According to r²SCAN+rVV10, perovskite BaZrO3 with 1 Nb for Zr and 1 N for O in 8 formula units (lowest arrangement found, stress-free, space group P4) (remark: not checked against measurements) has an effective CN of Zr atoms of 6, a maximum deviation of zirconium from its ideal crystallographic position of 0.06 angstrom, a mean Nb–X distance (X = bonded atom) of 2.011 angstrom, a minimum first-shell bond length R_min of Nb of 1.846 angstrom, an effective CN of Nb atoms of 5.3 and a maximum deviation of niobium from its ideal crystallographic position of 0.17 angstrom.